Simulation summary

According to r2SCAN+rVV10, CrHf₄NbN₆ (space group P3̄m1) (uniaxial [0001] strain of +2.4%, laterally clamped) has a net moment of 0.18 μB/atom. According to DFT-PBEsol, a two-dimensional structure of CrSbS₃ (ε_biax = +1.2% in plane) has a net moment of 0.60 μB/atom. According to DFT (LDA), MgCuO₂ (space group Amm2) (with the lattice vectors of MgSnO₂) has a net moment of 0.00 μB/atom. According to DFT-r2SCAN, Cs₂Fe₄Zn₂O₇ (space group P4₂/mnm) has a net moment of 0.00 μB/atom. At the DFT-PBE level, Mn (space group Fmmm) (at 15 GPa) shows a net moment of 0.00 μB/atom. At the PBE+U level, LiCdNi2F7 (space group Imma) shows a net moment of 0.00 μB/atom. According to vdW-DF, TiCrCo₂Sb₂ (space group R3m) (+1% axial strain in the [112̄0] direction) has a net moment of 0.33 μB/atom. According to revTPSS, Fe₂CoPt (space group P4mm) has a net moment of 1.93 μB/atom.